First-principles data

The recoil ejection of Si from the surface of bare silicon (100) with p(2×2) dimer buckling (outermost Si atom (3 Si–Si bonds to the surface) given a recoil energy of 8.431 eV along the outward normal, 1.18 nm² cell, 0 K, single trajectory) was studied in r2SCAN molecular dynamics, where its site-projected magnetic moment of the Si (atomic spheres) at 7.19 fs equals 0.00 μB, its site-projected magnetic moment of the Si (atomic spheres) at 15.01 fs equals 0.00 μB, its site-projected magnetic moment of the Si (atomic spheres) at 22.51 fs equals 0.00 μB, its site-projected magnetic moment of the Si (atomic spheres) at 33.24 fs equals 0.36 μB, its site-projected magnetic moment of the Si (atomic spheres) at 45.96 fs equals 0.44 μB and its site-projected magnetic moment of the Si (atomic spheres) at 60.44 fs equals 0.48 μB.